Computed values

| Formula | Symmetry | System | Method | Remark | Result |
|---|---|---|---|---|---|
| Ni₂GeS₄ | Fd-3m | - | HSE06 hybrid DFT | doubtful: the run may have ended in a false, metastable or unconverged electronic or spin state | average DOS within approximately ±0.4 eV of the Fermi level 0.566 states/eV per atom |
| Zr4Ni5Ag3Sn4 | P-43m | - | PET-OMat-S (machine-learned potential) | - | B0 126 GPa |
| MoPt2Te6 | C2/m | - | r2SCAN+rVV10 | - | theoretical density 8.778 g/cm^3; average nearest-neighbor distance ⟨dNN⟩ 2.713 Å; unit-cell parameter a 20.95 Å; lattice constant b 4.027 Å; lattice constant c 5.612 Å; β angle of the conventional unit cell 90.21 ° |
| Ce₂S₂Te | P-3m1 | at the lattice parameters of Lu₂S₂Te | r2SCAN meta-GGA | - | largest atomic spin magnetic moment 0.933 μB |